DFT results

formula; space group; system; theory; result
W12Zn11CdO48; C2, #5; -; r²SCANh; formation enthalpy -2.12 eV per atom
ScAsTe; P4/nmm, #129; -; r²SCAN+D4; compression modulus 75 GPa
(031) Rh3Li surface; Imm2, #44; -; r²SCAN; surface energy γ 2.17 J m⁻²
CaZrN2; R-3m; (10-14) surface; r²SCAN; surface energy γ 1.06 J m⁻²
(010) SnCdAg2Te3S surface; Cm, #8; -; r²SCAN; r2SCAN E_ads(CH4, molecular) -0.15 eV
TlAsO2; Cc, #9; -; HSE; calculated Eg (direct) 3.51 eV
Mg15PbSe8S8; Fmm2, #42; -; r²SCANh; calculated energy band gap 2.83 eV
(121) Ta2B surface; I4/m, #87; -; r²SCAN; surface energy γ 3.31 J m⁻²